Calculated properties

With PET-OMat-S (machine-learned potential), we obtain for GeNiPtSi (space group P4mm, No. 99) a PtNiSi₂–PtNiGe₂ mixing energy (P4mm endmembers as reference) of 10.82 meV/atom.